| compound | functional | remark | thermochemical threshold at 0 K [eV] |
|---|---|---|---|
| the gas-phase dissociative electron attachment e⁻ + NbOF3 → NbOF2 + F⁻ | ωB97M-V//ωB97X-D3(BJ) | not checked against measurements | 2.84 |
| the gas-phase dissociative electron attachment e⁻ + Al(nPr)Cl → Al(nPr) + Cl⁻ | B2GP-PLYP-D3(BJ)//ωB97X-D3(BJ) | not checked against measurements | 0.19 |